niobium titanium carbide Nb2Ti2C3 [R3m], in the Nb2V2C3 lattice by HSE06 → computed energy gap 0.00 eV
InGa2BAs4 [Pmm2] by MACE-MPA-0 (machine-learned potential) → formation energy per atom -0.08 eV atom⁻¹
Zn4SSe2Te [Pmm2] by optB86b-vdW (remark: doubtful: it includes the strain energy of another functional's geometry) → formation energy per atom -0.64 eV atom⁻¹
lead germanide PbGe7 [I-42m] by GFN1-xTB (tight binding) → compression modulus 65 GPa